Simulation summary

Formula & Space group & Case & Functional & Result \\
\hline
CdPt₂Sr₂ & Immm, orthorhombic & +2.25% shear strain between [100] and [010] & PET-OMAD-S (machine-learned potential) & E_strained − E_unstrained 1.384 meV/atom; stress in shear 0.836 GPa \\
ordered GaP₀.₃₇₅As₀.₆₂₅ & P2, monoclinic & -1.5% uniaxial strain along [100] & HSE06@PBE & calculated VBM–CBM gap 1.75 eV \\